Computed values

Calculations on Cs(NH3)OH (P21/c) with r2SCAN+rVV10 shifted to the HSE06 gap yield an absorption threshold for vertical transitions at α = 1 μm⁻¹ of 6.14 eV, a calculated offset of the absorption onset above the band gap of 0.29 eV, an absorption threshold for vertical transitions at α = 10 μm⁻¹ of 6.83 eV, an α_direct at λ = 589 nm of 0.00 per μm and an ideal solar cell efficiency for a 0.5 μm thick absorber with direct absorption only of 0.0 %. Calculations on SrAu2Al2 (I4/mmm) with DFT (r2SCAN) yield an enthalpy of formation of -0.61 eV per atom.